DFT results

- CaZrO3 (space group #148): r2SCAN highest polar longitudinal frequency 695 cm-1
- Ba2HfSeS3 (space group Immm): r²SCAN and r²SCAN+rVV10 highest polar longitudinal frequency 420 cm-1